Calculated properties

Compound & Symmetry & Theory & Remark & Energy of mixing from Sn3Ge3Se4Te2 and Sn3Ge3S4Te2 in the Cm structure [meV/atom] \\
\hline
Sn$_{3}$Ge$_{3}$Se$_{3}$STe$_{2}$ & Cm, monoclinic & SG4 & doubtful: it includes the strain energy of another functional's geometry & -0.394 \\